DFT results

Compound & Symmetry & System & Method & Remark & Smallest-magnitude principal component of the carbon-13 HFC tensor [MHz] & Principal ¹³C hyperfine coupling constant of intermediate magnitude [MHz] & Largest-magnitude principal component of the carbon-13 HFC tensor [MHz] & Core contribution to A$_{iso}$(¹³C) [MHz] \\
\hline
4H-SiC & P63mc & F on C's site next to a vacancy of Si, 4H polytype, charge +2, spin 3/2, on the hexagonal site of Si and the quasi-cubic site of C, about Cs symmetry, nucleus: C with 3 Si at 1.84 to 1.85 Å, with the most spin, mean of 3 alike & HSE06 & a state with opposed spins is lower; not HSE06's ground state & 13.0 & 13.3 & 77.5 & -24.5 \\
diamond (C) & - & substitutional copper, charge +1, spin 1, about C3v symmetry, nucleus: C with 4 C at 1.52 to 1.55 Å, 3.92 Å from the atom with the most spin, mean of 6 alike & HSE06 & - & 10.4 & 10.5 & 17.9 & -2.33 \\
sapphire (Al$_{2}$O$_{3}$) & - & carbon dopant on an aluminum site, charge +3, spin 1, about C1 symmetry, nucleus: C with 3 O at 1.29 to 1.30 Å, part of the defect, 2.84 Å from the atom with the most spin & HSE06 & - & -0.41 & -0.88 & 0.99 & -0.11 \\